formula, symmetry, system, method, computed band gap [eV]
ordered MgSe0.75S0.25, "Pm-3m, no. 221", "+1.2% shear, axes [001] and [110]", PBE0@PBE, 3.4
Ti2HfCN2, P3m1, "+2% biaxial strain in the (0001) plane, other dimensions held", TPSS, 0.0